r²SCAN run on Re₃Si in Fm3̄m finished: volume per atom = 14.0 Å3/atom
MS-PBEl run on SnInPd in R3m (remark: doubtful: it includes the strain energy of another functional's geometry) finished: formation energy from the elements = -0.24 eV atom⁻¹
SevenNet-l3i5 (machine-learned potential) run on ordered In₁.₅Ga₀.₅NAs in Cm finished: Debye temperature derived from elastic moduli = 242.7 K
r²SCAN run on MnCuNaSe₂ in Cm, +1.6% (001) biaxial strain finished: volume per atom = 21.1 Å3/atom
PET-OMat-S (machine-learned potential) run on Ti3Te4 in R-3, +2% biaxial strain in the (0001) plane finished: volume per atom = 29.2 Å3/atom
MACE-MPA-0 (machine-learned potential) run on B₅NPAs₃ in Imm2 (remark: without LO-TO splitting) finished: maximum zone-center phonon frequency (no LO-TO splitting) = 767 cm⁻¹
optB88-vdW run on V3W2Al in P4/mmm finished: DOS within ~0.2 eV of EF = 0.781 states/eV per atom
PET-OMAD-S (machine-learned potential) run on AlW5 in C2/m finished: formation energy from the elements = 0.04 eV atom⁻¹
r²SCAN+rVV10 run on Ta₄BaC₆ in P4/mmm, uniaxially strained by +1% along [110] finished: DOS within ~0.4 eV of EF = 0.488 states/eV per atom
HSE12 run on Mn₂TiSe₆ in P3̄m1 finished: magnetic moment = 0.67 Bohr magnetons per atom
rSCAN run on NiGe2 in Cmce finished: DOS within ~0.4 eV of EF = 0.354 states/eV per atom
HSE06 run on Al₂Ga₂NAs₃ in P4̄m2, +1.5% (001) biaxial strain finished: calculated energy gap = 1.30 eV
PET-OMAD-S+D3(BJ) (machine-learned potential) run on LiGaC4N4 in P-43m finished: compression modulus = 31 GPa
PBEsol run on CuIrMoW in Pmm2, pressurized to 10 GPa finished: volume per atom = 13.6 Å3/atom
r²SCAN+rVV10 run on Fe3Co3Cu4 in P3m1 finished: magnetic moment = 1.35 Bohr magnetons per atom
HSE06+D3(BJ) run on C6H8N2O4 in P21/c finished: calculated minimum vertical band gap = 4.740 eV
optB88-vdW run on C₃H₆N₁₀O₃ in P1, pressurized to 4 GPa (remark: doubtful) finished: me* = 4.75 m_0
DD-PBE0 run on XeF2 in I4/mmm, -1.5% uniaxial strain along [001] finished: calculated minimum vertical band gap = 7.279 eV
TPSS run on InSc₂O in R3̄m finished: DOS within ~0.2 eV of EF = 0.316 states/eV per atom, ⟨vF⟩ = 4.865 10⁵ m/s
r²SCANh run on C₈H₂₆Al₂N₄ in P1̄, +2% (001) biaxial strain, out-of-plane dimension fixed finished: calculated energy gap = 4.84 eV
r²SCAN run on Ni₅Pt₃Ge₃Si₅ in Cm, pressurized to 9 GPa finished: calculated energy gap = 0.00 eV
PET-OMAD-S (machine-learned potential) run on Al3GaSe6 in Cm, -1.5% biaxial strain in the (001) plane finished: strain energy = 2.604 meV/atom, average in-plane stress (tensile positive) = -0.978 GPa
r²SCAN run on GaPd₆Mg in P4/mmm finished: volume per atom = 14.9 Å3/atom
LDA run on BiScS₃ in R3c, +1% (0001) biaxial strain finished: calculated energy gap = 1.54 eV